First-principles data

We ran r2SCAN on P-site Se (next to 2 Al and 2 In) in monoclinic In4Al2N3P3 [Cm, no. 8] (1 in 9) and found that its substitution energy is -0.7 eV.